Simulation summary

orthorhombic AlAuYb in Pnma, orthorhombic by r2SCAN => absorption cross section per unit volume of a small sphere in water from 400 to 700 nm 20 μm²/μm³, absorption cross section per unit volume of a small sphere in water from 700 to 1350 nm 5.2 μm²/μm³